Simulation summary

rock-salt KBr [Fm-3m, cubic] by DFT (r2SCAN) -> static dielectric constant 5; vs experimental value: static permittivity = 4.7